Compound, Symmetry, Case, Method, Result
Zr3Ti3Sn2, P-6m2, 1 + 1 superlattice, BEEF-vdW, average volume per atom 20.4 A^3/atom
MgHf2, R-3m, -, HSE03, calculated VBM–CBM gap 0.00 eV